* a parallel bilayer of MoSi2N4 sliding from AbBcBbA BcCaCcB to AbBcBbA CaAbAaC stacking, under a vertical pressure of 1 GPa, sites lettered from the bottom, anions in capitals: optB86b-vdW (remark: not checked against measurements) line energy of a shear domain wall in the Frenkel-Kontorova model 1.742 eV/nm, tensile domain-wall energy per unit length in the FK model 2.921 eV/nm, tensile domain-wall width w from the Frenkel-Kontorova (FK) model 10.66 nm
* Si(110), with one H on each top Si atom, surface Si atom (bonded to 2 Si, and to 2 Cl of the adsorbate; 1.2 Å above the adsorbate-free surface's top heavy atom) beside reacted Cl2 (split into 2 × Cl (on Si)), coverage 0.80 per nm²: PBEsol ΔSCF on r2SCAN+rVV10 geometries (remark: other products may be lower) Si 2p3/2 BE (vs. E_vac of the adsorbate-free surface, one-point calibration to experiment) 105.98 eV, Si 2p3/2 relative binding energy (substrate line set to zero) 1.95 eV
* F-43m InAs host with chlorine incorporated at 3.12% of the arsenic lattice positions (5.6×10²⁰ cm⁻³), periodic array of neutral dopants, at the undoped r2SCAN+rVV10 lattice, site symmetry mm2, no spin-orbit coupling: HSE06 on r2SCAN geometries (remark: not checked against measurements; the host is distorted throughout the cell; one dopant per cell can't show mixed charge states) number of itinerant carriers in the host bands per dopant 0.00
* cubic diamond (carbon), beryllium-vacancy complex (V_{C}–Be_{C}), charge -1, spin 1/2, about Cs symmetry, nucleus: C with 3 C at 1.50 to 1.51 Å, with the most spin: r2SCAN on HSE06 geometries Voronoi spin population of the atom 0.529 electrons
* wolfram (space group Im-3m), osmium diffusing by the vacancy mechanism, on the W sublattice, in a pair with one W vacancy: RPBE on r2SCAN geometries (remark: the same calculation in r2SCAN missed its lab check on differences between solutes) Q with thermal equilibrium vacancies 4.32 eV, activation energy for diffusion with a frozen-in vacancy concentration 1.08 eV
* IGZO (space group R3m), interstitial cobalt (Co_{i}): r²SCAN (remark: the guest may have taken a host atom's site; this charge state isn't settled) shortest Co–O separation, defect charge +4 1.79 Å
* reaction 1/2 [Cu(Me-amd)]2(g) + 1/2 chd(g) → Cu(s) + HMe-amd(g) + 1/2 C6H6(g), HMe-amd: N,N'-dimethylacetamidine, Me-amd: N,N'-dimethylacetamidinate, chd: 1,3-cyclohexadiene: ωB97M-V with measured sublimation enthalpies (remark: this method missed its lab check) ΔH_298K for the reaction -0.77 eV
* OH-covered monoclinic HfO2(-111) (2.3 terminal OH nm⁻², 2.3 bridging OH nm⁻²), band of the symmetric C-H stretch of CH2 bonded to two C (mixed with the symmetric C-H stretch of CH3 bonded to C; one mode per cell) at the reacting site after the step O-H* + Si(nPr)Cl3 → O-Si(nPr)Cl2* + HCl, 1.3 nm² per periodic cell: GGA-PBEsol (remark: the product may have lower forms) mean bond distance of the stretching bonds 1.106 Å